When the (0001) surface of ScAl2Si2 (P-3m1) (18.5 Å film) is calculated with hybrid DFT (HSE06), the work function φ is 4.07 eV. We ran BLYP on a (001)-oriented Ti$_{3}$Rh$_{2}$Pt$_{2}$ surface (C2/m, no. 12) (film 18.8 angstroms in thickness) and found that its density of states within about 0.2 eV of the Fermi energy is 0.877 states/eV per atom.